Computed values

Compound	Case	Method	Remark	Calculated gap between occupied and unoccupied bands of the doped supercell at the sampled k-points [eV]
manganese-doped In2O3 (Ia-3) containing 9.5×10²⁰ cm⁻³ of substitutional Mn_In (3.12% of that sublattice)	periodic array of neutral dopants, site beside 6 O, at the undoped r2SCAN lattice, site symmetry 2, no spin-orbit coupling	LAK on r2SCAN geometries	not checked against measurements; another form is close in energy, and other methods may prefer it; other states lie between the host-like edges	0.921